First-principles data

r2SCAN+rVV10 run on ZrO2:Al,F (antipolar Pbca, Al = 12.5% of cations, F = 6.25% of anions), zero pressure, one Zr28Al4O60F4 SQS (remark: not checked against measurements) finished: shortest cell edge in the pseudocubic setting = 5.023 angstrom, middle pseudocubic lattice parameter = 5.064 angstrom, longest edge of the pseudocubic cell = 5.236 angstrom
DFT (LDA) run on ZrO2 (monoclinic, P21/c), epitaxially strained to the (101) plane of the polar phase at +3% biaxial strain, in its own lowest-energy orientation (remark: not checked against measurements) finished: shortest cell edge in the pseudocubic setting = 4.986 angstrom, middle pseudocubic lattice parameter = 5.086 angstrom, longest edge of the pseudocubic cell = 5.167 angstrom
r2SCAN+rVV10 run on tetragonal (P42/nmc) HfO2 with Ce on 6.25% of the cation sites, with the dopants filling adjacent cation planes in turn, normal to the polar phase's c axis, stress-free, Hf30Ce2O64 cell finished: shortest cell edge in the pseudocubic setting = 5.071 angstrom, middle pseudocubic lattice parameter = 5.073 angstrom, longest edge of the pseudocubic cell = 5.194 angstrom
DFT (LDA) run on tetragonal (P42/nmc) Hf0.5Zr0.5O2 with La on 12.5% of the cation sites and Ta on 12.5% of the cation sites, stress-free, one quasi-random Hf12Zr12La4Ta4O64 cell (remark: not checked against measurements; the tetragonal cell is distorted, and is tetragonal only on average) finished: shortest cell edge in the pseudocubic setting = 5.108 angstrom, middle pseudocubic lattice parameter = 5.120 angstrom, longest edge of the pseudocubic cell = 5.136 angstrom
DFT (LDA) run on orthorhombic antipolar HfO2 (space group No. 61, Pbca) containing scandium on 3.12% and niobium on 3.12% of its cation sites, zero pressure, one Hf30ScNbO64 SQS (remark: not checked against measurements) finished: shortest cell edge in the pseudocubic setting = 4.943 angstrom, middle pseudocubic lattice parameter = 4.997 angstrom, longest edge of the pseudocubic cell = 5.172 angstrom
r2SCAN+rVV10 run on monoclinic P21/c Hf0.5Zr0.5O2 with 3.12% cation-site Sr doping and 1.56% of O sites vacant for charge compensation, on a (111) polar-phase template at 0% epitaxial strain, in its own energetically favored orientation, one Zr16Hf15SrO63 quasirandom configuration (remark: not checked against measurements; the monoclinic phase is strongly distorted) finished: shortest cell edge in the pseudocubic setting = 5.082 angstrom, middle pseudocubic lattice parameter = 5.176 angstrom, longest edge of the pseudocubic cell = 5.402 angstrom
DFT (LDA) run on m-phase HfO2 (P21/c) containing silicon at 3.12% and tin at 3.12% of all cations, zero pressure, one Hf30SiSnO64 SQS (remark: not checked against measurements) finished: shortest cell edge in the pseudocubic setting = 5.037 angstrom, middle pseudocubic lattice parameter = 5.106 angstrom, longest edge of the pseudocubic cell = 5.235 angstrom
r2SCAN+rVV10 run on monoclinic (P21/c) HfO2, clamped to the polar phase's (101) plane at +1% biaxial strain, in its own lowest orientation (remark: not checked against measurements; the monoclinic phase is strongly distorted) finished: shortest cell edge in the pseudocubic setting = 5.069 angstrom, middle pseudocubic lattice parameter = 5.122 angstrom, longest edge of the pseudocubic cell = 5.527 angstrom
r2SCAN+rVV10 run on t-phase (P42/nmc) HfO2 with Y and Si dopants on 12.5% and 6.25% of the cation sites and compensating vacancies on 3.12% of the O sublattice, zero pressure, one Hf26Y4Si2O62 SQS (remark: not checked against measurements) finished: shortest cell edge in the pseudocubic setting = 5.085 angstrom, middle pseudocubic lattice parameter = 5.114 angstrom, longest edge of the pseudocubic cell = 5.122 angstrom
r2SCAN+rVV10 run on monoclinic (P21/c) Hf0.25Zr0.75O2 with uncompensated vacancies on 3.12% of the O sites, stress-free, one quasi-random Zr24Hf8O62 cell (remark: not checked against measurements) finished: shortest cell edge in the pseudocubic setting = 5.116 angstrom, middle pseudocubic lattice parameter = 5.218 angstrom, longest edge of the pseudocubic cell = 5.273 angstrom
DFT-r2SCAN run on t-Hf0.5Zr0.5O2:Bi (P42/nmc) with 18.8% Bi on the cation sublattice and 4.69% charge-compensating V_O on the O sublattice, zero pressure, one Hf13Zr13Bi6O61 SQS (remark: not checked against measurements; the tetragonal cell is distorted, and is tetragonal only on average) finished: shortest cell edge in the pseudocubic setting = 5.183 angstrom, middle pseudocubic lattice parameter = 5.187 angstrom, longest edge of the pseudocubic cell = 5.224 angstrom
DFT-PBEsol run on monoclinic (P21/c) Hf0.5Zr0.5O2 with Ca on 3.12% of the cation sites, compensating vacancies on 1.56% of the O sites and uncompensated vacancies on 3.12% of the O sites, stress-free, one quasi-random Zr16Hf15CaO61 cell (remark: not checked against measurements) finished: shortest cell edge in the pseudocubic setting = 5.112 angstrom, middle pseudocubic lattice parameter = 5.188 angstrom, longest edge of the pseudocubic cell = 5.292 angstrom
DFT (LDA) run on t-ZrO2:Y (P42/nmc) with 6.25% Y on the cation sublattice and 1.56% charge-compensating V_O on the O sublattice, on a (111) polar-phase template at -3% epitaxial strain, in its own energetically favored orientation, one Zr30Y2O63 quasirandom configuration (remark: not checked against measurements; the tetragonal cell is distorted, and is tetragonal only on average) finished: shortest cell edge in the pseudocubic setting = 5.022 angstrom, middle pseudocubic lattice parameter = 5.030 angstrom, longest edge of the pseudocubic cell = 5.112 angstrom
DFT-HSE06 run on tetragonal P42/nmc HfO2 co-doped with V on 6.25% of cation sites and N on 3.12% of anion sites, zero pressure, one Hf30V2O62N2 SQS (remark: not checked against measurements; the tetragonal cell is distorted, and is tetragonal only on average) finished: shortest cell edge in the pseudocubic setting = 5.056 angstrom, middle pseudocubic lattice parameter = 5.057 angstrom, longest edge of the pseudocubic cell = 5.212 angstrom
DFT-r2SCAN run on t-ZrO2:Er (P42/nmc) with 6.25% Er on the cation sublattice and 1.56% charge-compensating V_O on the O sublattice, on a (001) polar-phase template at -2% epitaxial strain, in its own energetically favored orientation, one Zr30Er2O63 quasirandom configuration (remark: not checked against measurements) finished: shortest cell edge in the pseudocubic setting = 4.985 angstrom, middle pseudocubic lattice parameter = 5.150 angstrom, longest edge of the pseudocubic cell = 5.189 angstrom
DFT-PBEsol run on non-polar orthorhombic (Pbcn) HfO2 with La on 3.12% of the cation sites and Nb on 3.12% of the cation sites, stress-free, one quasi-random Hf30LaNbO64 cell (remark: not checked against measurements) finished: shortest cell edge in the pseudocubic setting = 4.927 angstrom, middle pseudocubic lattice parameter = 5.207 angstrom, longest edge of the pseudocubic cell = 5.714 angstrom
DFT-HSE06 run on monoclinic (P21/c) Hf0.5Zr0.5O2 with Sc on 6.25% of the cation sites and compensating vacancies on 1.56% of the O sites, stress-free, one quasi-random Hf15Zr15Sc2O63 cell (remark: not checked against measurements) finished: shortest cell edge in the pseudocubic setting = 5.143 angstrom, middle pseudocubic lattice parameter = 5.178 angstrom, longest edge of the pseudocubic cell = 5.308 angstrom
DFT (LDA) run on monoclinic (P21/c) Hf0.5Zr0.5O2, clamped to the polar phase's (001) plane at -1% biaxial strain, in its own lowest orientation, one quasi-random Hf16Zr16O64 cell (remark: not checked against measurements) finished: shortest cell edge in the pseudocubic setting = 4.947 angstrom, middle pseudocubic lattice parameter = 5.146 angstrom, longest edge of the pseudocubic cell = 5.263 angstrom
r2SCAN+rVV10 run on monoclinic P21/c HfO2 with 12.5% cation-site La doping and 3.12% of O sites vacant for charge compensation, on a (111) polar-phase template at +2% epitaxial strain, in its own energetically favored orientation, one Hf28La4O62 quasirandom configuration (remark: not checked against measurements) finished: shortest cell edge in the pseudocubic setting = 5.042 angstrom, middle pseudocubic lattice parameter = 5.179 angstrom, longest edge of the pseudocubic cell = 5.341 angstrom
DFT (LDA) run on antipolar orthorhombic Pbca HfO2 with a gallium cation fraction of 18.8% and a compensating oxygen-vacancy concentration of 4.69% of O sites, zero pressure, one Hf26Ga6O61 SQS (remark: not checked against measurements) finished: shortest cell edge in the pseudocubic setting = 4.939 angstrom, middle pseudocubic lattice parameter = 4.982 angstrom, longest edge of the pseudocubic cell = 5.116 angstrom
DFT-PBEsol run on t-HfO2:Sc (P42/nmc) with 6.25% Sc on the cation sublattice and 1.56% charge-compensating V_O on the O sublattice, on a (111) polar-phase template at +1% epitaxial strain, in its own energetically favored orientation, one Hf30Sc2O63 quasirandom configuration (remark: not checked against measurements; the tetragonal cell is distorted, and is tetragonal only on average) finished: shortest cell edge in the pseudocubic setting = 5.044 angstrom, middle pseudocubic lattice parameter = 5.099 angstrom, longest edge of the pseudocubic cell = 5.149 angstrom
r2SCAN+rVV10 run on monoclinic P21/c HfO2 with 6.25% cation-site Mg doping and 3.12% of O sites vacant for charge compensation, zero pressure, one Hf30Mg2O62 SQS (remark: not checked against measurements) finished: shortest cell edge in the pseudocubic setting = 5.104 angstrom, middle pseudocubic lattice parameter = 5.144 angstrom, longest edge of the pseudocubic cell = 5.274 angstrom
r2SCAN+rVV10 run on t-Hf0.5Zr0.5O2:Mg (P42/nmc) with 3.12% Mg on the cation sublattice and 1.56% charge-compensating V_O on the O sublattice, zero pressure, one Zr16Hf15MgO63 SQS (remark: not checked against measurements) finished: shortest cell edge in the pseudocubic setting = 5.064 angstrom, middle pseudocubic lattice parameter = 5.065 angstrom, longest edge of the pseudocubic cell = 5.172 angstrom
DFT-r2SCAN run on monoclinic P21/c Hf0.5Zr0.5O2 with 6.25% cation-site La doping and 1.56% of O sites vacant for charge compensation, on a (001) polar-phase template at +1% epitaxial strain, in its own energetically favored orientation, one Hf15Zr15La2O63 quasirandom configuration (remark: not checked against measurements) finished: shortest cell edge in the pseudocubic setting = 5.128 angstrom, middle pseudocubic lattice parameter = 5.274 angstrom, longest edge of the pseudocubic cell = 5.351 angstrom
DFT-r2SCAN run on t-Hf0.5Zr0.5O2:Y (P42/nmc) with 12.5% Y on the cation sublattice and 3.12% charge-compensating V_O on the O sublattice, on a (111) polar-phase template at 0% epitaxial strain, in its own energetically favored orientation, one Hf14Zr14Y4O62 quasirandom configuration (remark: not checked against measurements; the tetragonal cell is distorted, and is tetragonal only on average) finished: shortest cell edge in the pseudocubic setting = 5.136 angstrom, middle pseudocubic lattice parameter = 5.142 angstrom, longest edge of the pseudocubic cell = 5.170 angstrom
r2SCAN+rVV10 run on monoclinic (P21/c) HfO2 with Sn on 6.25% of the cation sites, clamped to the polar phase's (111) plane at 0% biaxial strain, in its own lowest orientation, one quasi-random Hf30Sn2O64 cell (remark: not checked against measurements; the monoclinic phase is strongly distorted) finished: shortest cell edge in the pseudocubic setting = 5.042 angstrom, middle pseudocubic lattice parameter = 5.162 angstrom, longest edge of the pseudocubic cell = 5.391 angstrom
r2SCAN+rVV10 run on t-ZrO2:La (P42/nmc) with 12.5% La on the cation sublattice and 3.12% charge-compensating V_O on the O sublattice, on a (001) polar-phase template at +2% epitaxial strain, in its own energetically favored orientation, one Zr28La4O62 quasirandom configuration (remark: not checked against measurements; the tetragonal cell is distorted, and is tetragonal only on average) finished: shortest cell edge in the pseudocubic setting = 5.104 angstrom, middle pseudocubic lattice parameter = 5.243 angstrom, longest edge of the pseudocubic cell = 5.380 angstrom
DFT-HSE06 run on t-ZrO2:Zn (P42/nmc) with 9.38% Zn on the cation sublattice and 4.69% charge-compensating V_O on the O sublattice, zero pressure, one Zr29Zn3O61 SQS (remark: not checked against measurements; the tetragonal cell is distorted, and is tetragonal only on average) finished: shortest cell edge in the pseudocubic setting = 5.098 angstrom, middle pseudocubic lattice parameter = 5.114 angstrom, longest edge of the pseudocubic cell = 5.133 angstrom
r2SCAN+rVV10 run on tetragonal (P42/nmc) HfO2 with Ba on 3.12% of the cation sites and Nb on 6.25% of the cation sites, stress-free, one quasi-random Hf29Nb2BaO64 cell (remark: not checked against measurements; the tetragonal cell is distorted, and is tetragonal only on average) finished: shortest cell edge in the pseudocubic setting = 5.091 angstrom, middle pseudocubic lattice parameter = 5.093 angstrom, longest edge of the pseudocubic cell = 5.168 angstrom
DFT (LDA) run on monoclinic P21/c Hf0.5Zr0.5O2 doped with 12.5% Ti on the cation sites, on a (001) polar-phase template at +2% epitaxial strain, in its own energetically favored orientation, one Hf14Zr14Ti4O64 quasirandom configuration (remark: not checked against measurements) finished: shortest cell edge in the pseudocubic setting = 5.052 angstrom, middle pseudocubic lattice parameter = 5.053 angstrom, longest edge of the pseudocubic cell = 5.275 angstrom
DFT-PBEsol run on monoclinic P21/c ZrO2 with 3.12% cation-site Sr doping and 1.56% of O sites vacant for charge compensation, on a (111) polar-phase template at +2% epitaxial strain, in its own energetically favored orientation, one Zr31SrO63 quasirandom configuration (remark: not checked against measurements) finished: shortest cell edge in the pseudocubic setting = 4.971 angstrom, middle pseudocubic lattice parameter = 5.139 angstrom, longest edge of the pseudocubic cell = 5.341 angstrom
DFT-PBEsol run on antipolar orthorhombic (Pbca) ZrO2 with Gd on 6.25% of the cation sites and compensating vacancies on 1.56% of the O sites, clamped to the polar phase's (001) plane at -1% biaxial strain, in its own lowest orientation, one quasi-random Zr30Gd2O63 cell (remark: not checked against measurements) finished: shortest cell edge in the pseudocubic setting = 5.026 angstrom, middle pseudocubic lattice parameter = 5.129 angstrom, longest edge of the pseudocubic cell = 5.210 angstrom